{"formula": "GaMn2AgTe4", "sg": "I-42m", "xc": "HISS", "speed of sound (longitudinal, polycrystalline) [km s⁻¹]": 3.508, "transverse wave speed cT in a polycrystalline solid [km s⁻¹]": 1.729, "θD from elastic constants [K]": 182.9}
{"formula": "IrBaCsH6", "sg": "F-43m", "xc": "PET-OMat-S+D3(BJ) (machine-learned potential)", "speed of sound (longitudinal, polycrystalline) [km s⁻¹]": 2.831, "transverse wave speed cT in a polycrystalline solid [km s⁻¹]": 1.389, "θD from elastic constants [K]": 184.5}